Calculated properties

Crystal & Space group & System & Theory & Remark & Result \\
\hline
O3 Ru1 Ti1 & R3c & uniaxial strain ε = -1% along [0001] & DFT (r2SCAN) & - & cell volume per atom 10.3 Å³/atom \\
Cd1 Hg1 S3 Zn1 & P3m1 & - & Stillinger-Weber (force field) & - & cell volume per atom 23.1 Å³/atom \\
Hf1 O6 Sr2 Ti1 & P4/mcc & - & DFT-PBE & - & cell volume per atom 13.1 Å³/atom \\
Cu2 I1 N2 Sc1 & I-4m2 & - & BLYP & - & cell volume per atom 15.6 Å³/atom \\
ordered Mg0.25Zn0.75O & Cm & uniaxial strain ε = +1% along [001] & DFT-PBEsol & - & cell volume per atom 11.9 Å³/atom \\
C1 Ge1 Sn1 Ta1 & Pmm2 & - & DFT (r2SCAN) & - & electronic density of states near the Fermi level (within about 0.2 eV) 0.473 states/eV per atom; mean Fermi velocity ⟨vF⟩ 4.821 10⁵ m/s \\
NbMoS4 & P-6m2 & +1% uniaxial strain along [1-100], other dimensions held & GFN1-xTB (tight binding) & - & computed electronic band gap 0.00 eV \\
Sn2 V1 & P6422 & uniaxial ε_[0001] = +3.6%, ε⊥ = 0 & DFT-PBE & - & electronic density of states near the Fermi level (within about 0.2 eV) 0.587 states/eV per atom; spin polarization near the Fermi level 11.87 %; largest on-site spin moment 0.861 μ_B \\
C4 Ge4 Pb3 Si5 & Pm & - & PET-OMat-S (machine-learned potential) & - & minimum optical phonon frequency ω_min at the Γ point (imaginary modes negative) 22.63 cm^-1 \\
Sc5AlN6 & C2/m & - & DFT-PBE & - & computed smallest direct gap 0.684 eV \\
C3 Ta2 V1 & Immm & biaxially strained by -0.75% in the (100) plane & DFT (LDA) & - & cell volume per atom 10.0 Å³/atom \\
C3 Hf2 N1 Zr2 & R-3m & biaxially strained by +1% in the (0001) plane & DFT (r2SCAN) & - & (0001) out-of-plane strain -0.477 % \\
TaMo3S7Te & Cm & -1.5% biaxial strain in the (100) plane & r2SCAN+D3(BJ) & - & unit cell dimension a 25.81 Å; b 3.209 Å; c-axis lattice parameter 5.548 Å; mass per unit volume 6.072 g/cm³; mean nearest-neighbor separation 2.427 Å; shortest S–X distance (X in the first shell) 2.386 Å \\
hexagonal tungsten carbide & P-6m2 & biaxially strained by -1% in the (0001) plane & PET-OMat-S (machine-learned potential) & without LO-TO splitting & highest-frequency Γ mode without LO–TO splitting 624 cm^-1 \\
Mn1 Te2 Zn1 & P-4m2 & - & DFT-PBEsol & - & largest on-site spin moment 3.981 μ_B \\
Al2 B1 In1 P4 & P3m1 & - & PET-OMAD-S (machine-learned potential) & without LO-TO splitting & highest-frequency Γ mode without LO–TO splitting 675 cm^-1 \\
WZ gallium arsenide & - & uniaxial strain ε = -0.75% along [11-20] & bond-order (force field) & - & E_strained − E_unstrained 0.435 meV atom⁻¹; axial stress under uniaxial loading (tensile positive) -0.820 GPa \\
CdZnSe2 & P-4m2 & - & DFT-PBE & - & unit cell dimension a 4.200 Å; c-axis lattice parameter 6.022 Å; mass per unit volume 5.247 g/cm³; mean nearest-neighbor separation 2.546 Å \\
Al1 In2 N4 Y1 & Pm & - & PET-OMAD-S (machine-learned potential) & - & cell volume per atom 14.6 Å³/atom \\
Al2 As2 In1 Sb1 & P3m1 & - & PET-OMAD-S (machine-learned potential) & - & cell volume per atom 26.4 Å³/atom \\
indium monosulfide & P63/mmc & - & SCAN & doubtful: it includes the strain energy of another functional's geometry & total energy with respect to the P-6m2 structure -1.37 meV atom⁻¹ \\
Cl3 K2 Na1 & P-3m1 & P-3m1 ordering, 17% unlike pairs & PBE+D3 & doubtful: it includes the strain energy of another functional's geometry & relative energy vs. the P-3m1 ordering with 33% heteroatomic pairs -0.322 meV atom⁻¹ \\
Cd2 Ni1 Se4 Zn1 & Pm & - & MACE-MPA-0 (machine-learned potential) & - & minimum optical phonon frequency ω_min at the Γ point (imaginary modes negative) 23.83 cm^-1 \\
Al1 Lu1 O6 Sc2 & R3 & - & DFT-PBE & - & elastic stiffness constant C13 109.2 GPa; elastic stiffness constant C33 253.3 GPa; elastic stiffness constant C44 83.36 GPa; VRH Poisson's ratio 0.301; isotropic aggregate VP 7.170 km s⁻¹; aggregate shear-wave velocity VS 3.827 km s⁻¹ \\
Gd1 Ru2 & Fd-3m & - & WC & - & electronic density of states near the Fermi level (within about 0.2 eV) 1.013 states/eV per atom; spin polarization near the Fermi level 24.19 %; largest on-site spin moment 6.974 μ_B \\
double perovskite Sr2FeCoO6 & Fm-3m & - & DFT-PBEsol & - & cell volume per atom 10.8 Å³/atom \\
ordered Ta0.5Nb0.5C & P4/mmm & - & DFT (r2SCAN) & - & mass per unit volume 11.05 g/cm³; mean nearest-neighbor separation 2.235 Å; unit cell dimension a 3.165 Å; c-axis lattice parameter 4.469 Å; mean C-site bond distance (CN = 6) 2.237 Å \\
Ge1 Ni1 Pt1 & P63/mmc & - & DFT-PBEsol & - & formation energy from the elements -0.27 eV atom⁻¹ \\
In1 O4 Sr1 V1 & I4mm & - & WC & doubtful: the cells may be in different spin or electronic states, so their differences needn't come from the stated change & electronic density of states near the Fermi level (within about 0.2 eV) 0.222 states/eV per atom \\
Cd2SeTe & P3m1 & - & DFT-PBE & - & minimum optical phonon frequency ω_min at the Γ point (imaginary modes negative) 30.19 cm^-1 \\
ordered Sn0.875Ge0.125O & Cm & - & rev-vdW-DF2 & - & cell volume per atom 17.6 Å³/atom \\
O6 Ru1 Sr2 Ti1 & P4/mbm & - & MACE-MPA-0 (machine-learned potential) & - & formation energy from the elements -2.61 eV atom⁻¹ \\